Formula & Functional & Ideal work of separation [J m-2] & Work of adhesion W$_{ad}$ (at most 2γ_metal) [J m-2] & Contact angle θ [deg] & Metal–substrate distance [angstrom] \\
\hline
Na(110)/Ti-ended Ti$_{5}$Si$_{3}$(0001) & r2SCAN+rVV10 & 1.06 & 0.53 & 0 & 2.12 \\